Computed values

A Fe interstitial defect (Feᵢ) in ordered Ga₀.₇₅Al₀.₂₅P (P4̄3m) (ordered phase of the alloy) was studied in r²SCAN, where its nearest-neighbor Fe-P distance (charge state +2) equals 2.37 Å, its nearest-neighbor Fe-P distance (charge state +1) equals 2.37 Å and its nearest-neighbor Fe-Ga distance (charge state 0) equals 2.43 Å.